| formula | space group | system | theory | lattice constant a [Å] | lattice constant b [Å] | cell parameter along the c axis [Å] | ρ [g cm⁻³] | mean nearest-neighbor separation [Å] | shortest Sn–neighbor distance in the first coordination shell [Å] |
|---|---|---|---|---|---|---|---|---|---|
| Sc6Sn2SiTe3 | C2/m | at 2 GPa | r²SCAN | 7.057 | 12.21 | 7.147 | 5.245 | 2.803 | 2.857 |